ZnK₄P₂ in R3̄m, (112̄0)-oriented surface, 5.6 Å thick layer; DFT (PBE); calculated smallest valence-to-conduction band gap at the same k-point: 1.016 eV